Simulation summary

r2SCAN+rVV10 with HSE06 band edges predicts that Y on La's site in rock-salt LaP (space group Fm-3m) (in the growth that favours it most) has a formation energy in the 0 charge state with the Fermi level at the valence band maximum of 0.21 eV.
r2SCAN with HSE06 band edges gives a native chromium interstitial in Cr1 K3 Mn1 O8 (space group R3m) (μi fixed by the host's decomposition phases) (remark: further charges may be stable) a formation energy in the +3 charge state with the Fermi level at the valence band maximum of 3.56 eV, a formation energy in the +2 charge state with the Fermi level at the valence band maximum of 2.96 eV and a formation energy in the +1 charge state with the Fermi level at the valence band maximum of 3.54 eV.